{"compound": "TiTa2N", "space_group": "P4/nmm", "system": "(111) surface", "method": "r²SCAN", "specific surface energy [J/m^2]": 2.34}
{"compound": "(010)-oriented Hf15ReO32 surface", "space_group": "Cm, No. 8", "method": "r²SCAN", "specific surface energy [J/m^2]": 1.39}
{"compound": "(302)-oriented CaFe2O4-type BaLa2O4 surface", "method": "r2SCAN+rVV10", "specific surface energy [J/m^2]": 0.97}
{"compound": "(11-20)-oriented Cr5Si surface", "space_group": "P-3m1, No. 164", "system": "non-spin-polarized", "method": "GGA-PBEsol", "specific surface energy [J/m^2]": 3.11}